{"formula": "reaction MoF4⁺(g) → MoF3⁺(g) + F(g)", "xc": "ωB97M-V//ωB97X-D3(BJ)", "remark": "not checked against measurements", "D(0 K) [eV]": 4.47}